CrNi2Ag [P4/mmm], at 2.5 GPa
functional: HSE
remark: without LO-TO splitting
highest Γ-point phonon frequency: 301 cm⁻¹

alpha-rhombohedral elemental boron, -1.2% biaxial strain in the (0001) plane
functional: GGA-PBEsol
energy relative to the unstrained structure: 3.834 meV per atom
mean biaxial stress (tension positive): -7.349 GPa